Simulation summary

Within RPBE on rescaled rev-vdW-DF2 geometries, a single silver atom in place of Si in the top plane of the Mo/Si-terminated tetragonal MoSi2 (110) surface (remark: the same calculation in rev-vdW-DF2 missed its lab check on pure metals) is found to have a substitution energy (Ag taken from solid Ag, Si returned to solid Si) of 0.59 eV.
Si on one Ti site at a depth of 3.1 Å in Si/Ti-terminated TiSi(210) (axes b < c < a, Si relaxes off the site) was studied in rev-vdW-DF2 (remark: this method missed its lab check on pure metals; a host atom moved far off its site), where its substitution energy (Si taken from solid Si, Ti returned to solid Ti) equals 3.19 eV and its segregation energy (from the like site 5.1 Å deep, negative if this site is favored) equals -0.69 eV.
Ni-substituted ScSi(010) (Sc-terminated, one Sc → Ni, site depth 4.8 Å) (unit-cell axes c < a < b) was studied in rev-vdW-DF2 (remark: this method missed its lab check on pure metals), where its substitution energy (Ni taken from ferromagnetic solid Ni, Sc returned to solid Sc) equals 2.31 eV.
Rh in place of one Co atom 4.3 Å below the Co/Si-terminated CoSi(100) surface was studied in BEEF-vdW on rescaled rev-vdW-DF2 geometries (remark: the same calculation in rev-vdW-DF2 missed its lab check on pure metals; the clean slab may be magnetic), where its substitution energy (Rh taken from solid Rh, Co returned to ferromagnetic solid Co) equals -0.05 eV.
Ga substituting for Ti in amorphous Ti42Si8N50 (unweighted average over sites) was studied in RPBE on r2SCAN geometries (remark: not checked against measurements; a learned potential made the glass), where its substitution energy (against bulk Ga and bulk Ti) equals 2.74 eV.
Within r2SCAN+rVV10 on rescaled rev-vdW-DF2 geometries, substitutional Rh replacing one Si atom at a depth of 5.4 Å beneath the Si-terminated C49-TiSi2(021) surface (b the longest axis and a the shortest) (remark: the same calculation in rev-vdW-DF2 missed its lab check on pure metals; the real surface would probably be partly covered by its own adatoms) is found to have a substitution energy (Rh taken from solid Rh, Si returned to solid Si) of 0.63 eV.
Within RPBE on rescaled rev-vdW-DF2 geometries, Pt in place of one Ni atom in the top plane of the ferromagnetic Ni(111) surface (remark: the same calculation in rev-vdW-DF2 missed its lab check on pure metals) is found to have a substitution energy (Pt taken from solid Pt, Ni returned to ferromagnetic solid Ni) of -0.61 eV and a segregation energy (from the like site 4.0 Å deep, negative if this site is favored) of -0.40 eV.
Within RPBE on rescaled rev-vdW-DF2 geometries, a single hydrogen solute atom on a substitutional site 3.7 Å below the (110) surface of copper (H at the side of the vacancy, vacancy formation included) (remark: the same calculation in rev-vdW-DF2 missed its lab check on pure metals) is found to have a substitution energy (H taken from gaseous ½ H2, Cu returned to solid Cu) of 1.31 eV.
P substituting for Cu in amorphous Cu50Ta50 (unweighted average over sites) was studied in r²SCAN (remark: not checked against measurements; a learned potential made the glass; only 2 sites gave a value), where its substitution energy (against bulk P and bulk Cu) equals -1.50 eV.
Nb in place of one Si atom 0.4 Å below the Si-terminated ZrSi2(021) surface (axes c < a < b, Nb relaxes off the site) was studied in r2SCAN+rVV10 on rescaled rev-vdW-DF2 geometries (remark: the same calculation in rev-vdW-DF2 missed its lab check on pure metals; metastable, as a structure with a displaced host atom lies lower), where its substitution energy (Nb taken from solid Nb, Si returned to solid Si) equals 2.34 eV and its segregation energy (from the like site 5.3 Å deep, negative if this site is favored) equals -0.27 eV.
Sb substituting for Ta in amorphous Ta40W35Si25 (unweighted average over sites) was studied in PBEsol on r2SCAN geometries (remark: not checked against measurements; a learned potential made the glass; only 2 sites gave a value), where its substitution energy (against bulk Sb and bulk Ta) equals 1.99 eV.
Within BEEF-vdW on rescaled rev-vdW-DF2 geometries, Cu-substituted NiAl(100) (Al-terminated, one Al → Cu, site depth 5.7 Å) (remark: the same calculation in rev-vdW-DF2 missed its lab check on pure metals; the clean slab may be magnetic) is found to have a substitution energy (Cu taken from solid Cu, Al returned to solid Al) of 1.09 eV.
Zr substituting for one Co atom at a depth of 2.1 Å in Al/Co-terminated CoAl(110) was studied in RPBE on rescaled rev-vdW-DF2 geometries (remark: the same calculation in rev-vdW-DF2 missed its lab check on pure metals), where its substitution energy (Zr taken from solid Zr, Co returned to ferromagnetic solid Co) equals 1.18 eV and its segregation energy (from the like site 4.1 Å deep, negative if this site is favored) equals -1.39 eV.
Within RPBE on rescaled rev-vdW-DF2 geometries, a single hydrogen solute atom on a substitutional site 1.8 Å below the (100) surface of iridium (H at the side of the vacancy, vacancy formation included) (remark: the same calculation in rev-vdW-DF2 missed its lab check on pure metals; the real surface reconstructs, unlike this one; metastable, as the impurity lies lower away from the site) is found to have a substitution energy (H taken from gaseous ½ H2, Ir returned to solid Ir) of 1.76 eV and a segregation energy (from the like site 3.8 Å deep, negative if this site is favored) of -0.21 eV.
Within BEEF-vdW on rescaled rev-vdW-DF2 geometries, substitutional Hf at the Si site 2.6 Å below the Si/Ti-terminated Ti5Si3(0001) surface (remark: the same calculation in rev-vdW-DF2 missed its lab check on pure metals) is found to have a substitution energy (Hf taken from solid Hf, Si returned to solid Si) of 3.52 eV and a segregation energy (from the like site 5.1 Å deep, negative if this site is favored) of -0.35 eV.
scandium substituting for a single rhodium atom 3.3 Å beneath the silicon-terminated (011) surface of RhSi in the MnP structure (c > a > b cell setting) was studied in r2SCAN+rVV10 on rescaled rev-vdW-DF2 geometries (remark: the same calculation in rev-vdW-DF2 missed its lab check on pure metals), where its substitution energy (Sc taken from solid Sc, Rh returned to solid Rh) equals 1.02 eV.
Within r²SCAN, Y substituting for Zr in amorphous Cu50Zr50 (unweighted average over sites) (remark: not checked against measurements; a learned potential made the glass; only 1 site gave a value) is found to have a substitution energy (against bulk Y and bulk Zr) of 0.22 eV.
Within PBEsol on r2SCAN geometries, B substituting for Pd in amorphous Pd80Si20 (unweighted average over sites) (remark: not checked against measurements; a learned potential made the glass) is found to have a substitution energy (against bulk B and bulk Pd) of 1.29 eV.
Within r2SCAN+rVV10 on rescaled rev-vdW-DF2 geometries, substitutional Ga at the Ni site 1.6 Å below the Ni/Si-terminated NiSi(010) surface (c > a > b cell setting) (remark: the same calculation in rev-vdW-DF2 missed its lab check on pure metals; metastable, as a structure with a displaced host atom lies lower) is found to have a substitution energy (Ga taken from gaseous GaH3 minus 3/2 H2, Ni returned to ferromagnetic solid Ni) of 0.45 eV and a segregation energy (from the like site 5.0 Å deep, negative if this site is favored) of -0.53 eV.
Within PBEsol on r2SCAN geometries, Ti substituting for Hf in amorphous Hf41Si11N48 (unweighted average over sites) (remark: not checked against measurements; a learned potential made the glass) is found to have a substitution energy (against bulk Ti and bulk Hf) of 0.45 eV.
Within rev-vdW-DF2, Ni in place of one Ti atom 4.2 Å below the TiN(100) surface (remark: this method missed its lab check on pure metals) is found to have a substitution energy (Ni taken from ferromagnetic solid Ni, Ti returned to solid Ti) of 4.53 eV.
La on Ta's site in amorphous Ir45Ta55 (mean over sites) was studied in r²SCAN (remark: not checked against measurements; a learned potential made the glass; only 2 sites gave a value), where its substitution energy (against bulk La and bulk Ta) equals 3.09 eV.
Sc in place of one Si atom 4.2 Å below the Si-terminated TaSi2(10-12) surface was studied in rev-vdW-DF2 (remark: this method missed its lab check on pure metals), where its substitution energy (Sc taken from solid Sc, Si returned to solid Si) equals 1.25 eV.
Ru in place of one Al atom in the top plane of the Al/Ru-terminated RuAl(110) surface was studied in RPBE on rescaled rev-vdW-DF2 geometries (remark: the same calculation in rev-vdW-DF2 missed its lab check on pure metals), where its substitution energy (Ru taken from solid Ru, Al returned to solid Al) equals 2.03 eV.